First-principles data

Compound	Space group	System	Method	Remark	Result
NbTe4	C2/c	In substituting for Nb, 1 in 6	MS0	doubtful: it includes the strain energy of another functional's geometry	substitution energy E<sub>sub</sub> 2.23 eV
MgMnAu2	-	(110) film, about 9 Å thick	HSE03	-	calculated electronic band gap 0.00 eV
Rh<sub>3</sub>Pt<sub>5</sub>	#139	Zn atom occupying a Pt lattice site (next to 8 Pt and 4 Rh), 20% Zn	LDA	-	density of states within about 0.4 eV of the Fermi energy 1.091 states/eV per atom
monoclinic Cu2SiS3	Cc	-	MACE-MPA-0 (machine-learned potential)	-	average volume per atom 17.8 Å³ per atom
ScHf<sub>2</sub>ZrN<sub>4</sub>	#10	neutral vacant Hf site (site 1 of 2), 32-atom cell, from the pure elements	r2SCAN	-	ΔE<sub>f</sub> 2.77 eV
Pd<sub>3</sub>Au<sub>2</sub>In<sub>2</sub>Sn	#160	(11-20) face, 4.4 Å film	PBEsol	doubtful	density of states within about 0.2 eV of the Fermi energy 0.587 states/eV per atom
Pt2GeSi	Pmc21	-	PBEsol	-	bulk elastic modulus 179 GPa
Sr4BiTe2Br	I4/mmm	(100) surface, 13.2 Å film	HSE06	-	IP 4.01 eV
LiScTi2O6	Pmc21	Pb substituting for Li, 1 in 4	HISS	doubtful	net spin magnetic moment per cell 0.500 Bohr magnetons; largest atomic spin magnetic moment 0.265 Bohr magnetons
MgScGa	#157	Si atom occupying a Ga lattice site (next to 6 Mg and 3 Sc), 1 in 9	HSE06	-	substitution energy E<sub>sub</sub> 0.25 eV
Sr2Au2Sb	Immm	(010) surface, 9.9 Å film	r²SCAN+SOC	doubtful	density of states within about 0.2 eV of the Fermi energy 0.394 states/eV per atom
SrTaNO2	Pmc21	-	MACE-MPA-0 (machine-learned potential)	-	average volume per atom 13.6 Å³ per atom